Calculated properties

hybrid DFT (HSE06) run on ScGaAlN3 in No. 107, +0.8% axial strain in the [001] direction finished: theoretical minimum direct energy gap = 1.998 eV
hybrid DFT (HSE06) run on TiSi3C4 in Amm2, -2% biaxial strain in the (001) plane finished: theoretical minimum direct energy gap = 2.509 eV
DFT-LDA run on CsYS2 in No. 166 finished: theoretical minimum direct energy gap = 2.373 eV
hybrid DFT (HSE06) run on Sr2Ga2Al2TeS7 in Cm finished: theoretical minimum direct energy gap = 3.799 eV
rVV10 run on CuAlCOCl4 in No. 2, -0.5% axial strain in the [100] direction finished: theoretical minimum direct energy gap = 3.550 eV
LC-ωPBE run on ScAlN2 in P-4m2, +2% biaxial strain in the (001) plane finished: theoretical minimum direct energy gap = 9.389 eV
GW (G0W0@r2SCAN) run on YZr2NbO8 in No. 82, at the lattice parameters of LaZr2NbO8 finished: theoretical minimum direct energy gap = 5.250 eV
GW (G0W0@HSE06) run on KSrAs in No. 216, at the lattice parameters of KSrP finished: theoretical minimum direct energy gap = 2.663 eV